Q: What does PBEsol + Landauer transport give for the C-decorated (11-22)[1-100] symmetric tilt grain boundary in hcp Ru (interstitial, 1.06 solute atoms per nm²) (remark: the same calculation in r2SCAN missed its lab check on pure metals' clean boundaries; may not be converged)?
A: The specific resistance added to the clean boundary's is 0.005 fΩ m², the specific resistance is 0.399 fΩ m², the mean electron reflection probability is 40.0 % and the Landauer conductance per area is 1.003 ×10¹⁵ S/m².

Task: estimate the r2SCAN + Landauer transport result for W substituting for Al at the Σ5 (210)[001] symmetric tilt grain boundary in L12 Al3Sc (2.68 solute atoms per nm²) (remark: this method missed its lab check on pure metals' clean boundaries; may not be converged).
Answer: specific resistance added to the clean boundary's 1.32 fΩ m², specific resistance 2.85 fΩ m², mean electron reflection probability 62.2 % and Landauer conductance per area 0.2179 ×10¹⁵ S/m²

Task: estimate the PBEsol + Landauer transport result for Ru substituting for Ti at the (011) twin boundary in C54 TiSi2 (3.53 solute atoms per nm², with a the shortest axis and c the longest) (remark: the same calculation in r2SCAN missed its lab check on pure metals' clean boundaries; the solute hardly binds there; the solute's site lies off the boundary plane; may not be converged).
Answer: specific resistance added to the clean boundary's 1.96 fΩ m², specific resistance 2.74 fΩ m², mean electron reflection probability 62.6 % and Landauer conductance per area 0.2282 ×10¹⁵ S/m²

Q: What does r2SCAN + Landauer transport give for C at the (221)[1-10] Σ9 STGB of fcc Ir (interstitial, 1.13 solute atoms per nm²) (remark: this method missed its lab check on pure metals' clean boundaries; may not be converged)?
A: The specific resistance added to the clean boundary's is 0.035 fΩ m², the specific resistance is 0.670 fΩ m², the mean electron reflection probability is 56.7 % and the Landauer conductance per area is 0.8470 ×10¹⁵ S/m².

Task: estimate the LAK + Landauer transport result for copper at a Σ7 (321)[-111] symmetrical tilt grain boundary in face-centered cubic aluminum (substituting for Al, 0.84 solute atoms per nm²) (remark: the same calculation in r2SCAN missed its lab check on pure metals' clean boundaries; may not be converged).
Answer: specific resistance added to the clean boundary's 0.009 fΩ m², specific resistance 0.398 fΩ m², mean electron reflection probability 35.3 % and Landauer conductance per area 0.8867 ×10¹⁵ S/m²

Q: What does r2SCAN + Landauer transport give for O at the Σ5 (210)[001] symmetric tilt grain boundary in fcc Cu (interstitial, 1.17 solute atoms per nm²) (remark: this method missed its lab check on pure metals' clean boundaries)?
A: The specific resistance added to the clean boundary's is 0.127 fΩ m², the specific resistance is 0.269 fΩ m², the mean electron reflection probability is 23.8 % and the Landauer conductance per area is 0.8825 ×10¹⁵ S/m².

Task: estimate the LAK + Landauer transport result for bcc Mo bicrystal with an asymmetric Σ17 61.9° boundary, (1 -5 5)/(-7 -1 1), containing interstitial O (site ranked 2 of 60 from the most stable by a learned potential, 0.71 solute atoms per nm²) (remark: the same calculation in r2SCAN missed its lab check on pure metals' clean boundaries).
Answer: specific resistance added to the clean boundary's 0.055 fΩ m², specific resistance 1.08 fΩ m², mean electron reflection probability (incident from the (1 -5 5) grain) 54.4 %, mean electron reflection probability (incident from the (-7 -1 1) grain) 57.0 % and Landauer conductance per area 0.5159 ×10¹⁵ S/m²

Q: What does LAK + Landauer transport give for nickel replacing aluminum at an asymmetric Σ27 (1 -4 1)/(-11 -4 5) grain boundary with 35.4° misorientation in CsCl-structured NiAl (lowest arrangement found, 1.92 antisite atoms per nm²) (remark: the same calculation in r2SCAN missed its lab check on pure metals' clean boundaries; includes any change in the boundary's own structure)?
A: The specific resistance added to the clean boundary's is 0.107 fΩ m².

Task: estimate the PBEsol + Landauer transport result for Si substituting for Co at the asymmetric 61.9° grain boundary (1 -5 5)/(-7 -1 1) (Σ17) in fluorite CoSi2 (lowest arrangement found, 3.96 antisite atoms per nm²) (remark: the same calculation in r2SCAN missed its lab check on pure metals' clean boundaries; includes any change in the boundary's own structure; may not be converged).
Answer: specific resistance added to the clean boundary's -0.72 fΩ m²

Task: estimate the r2SCAN + Landauer transport result for interstitial C at the asymmetric 104° grain boundary (2 -3 5)/(-1 0 -1) in MnP-type NiSi (site ranked 2 of 147 from the most stable by a learned potential, 0.79 solute atoms per nm²) (remark: this method missed its lab check on pure metals' clean boundaries; may depend on the cell's size; may not be converged).
Answer: specific resistance added to the clean boundary's 0.54 fΩ m², specific resistance 2.47 fΩ m², mean electron reflection probability (incident from the (2 -3 5) grain) 58.2 %, mean electron reflection probability (incident from the (-1 0 -1) grain) 61.3 % and Landauer conductance per area 0.2415 ×10¹⁵ S/m²

Task: estimate the LAK + Landauer transport result for the asymmetric Σ75 grain boundary (3 -4 0)/(2 -11 10) (52.2°) of Rh (fcc) with C at the interface (lowest arrangement found, 3.69 solute atoms per nm²) (remark: the same calculation in r2SCAN missed its lab check on pure metals' clean boundaries).
Answer: specific resistance added to the clean boundary's 0.066 fΩ m², specific resistance 0.469 fΩ m², mean electron reflection probability (incident from the (3 -4 0) grain) 52.6 %, mean electron reflection probability (incident from the (2 -11 10) grain) 52.2 % and Landauer conductance per area 1.116 ×10¹⁵ S/m²

Q: What does r2SCAN + Landauer transport give for an O interstitial at the Σ3 (111)[1-10] symmetric tilt grain boundary of CsCl-type RuAl (1.62 solute atoms per nm²) (remark: this method missed its lab check on pure metals' clean boundaries; may not be converged)?
A: The specific resistance added to the clean boundary's is -0.3 fΩ m², the specific resistance is 1.20 fΩ m², the mean electron reflection probability is 62.6 % and the Landauer conductance per area is 0.5198 ×10¹⁵ S/m².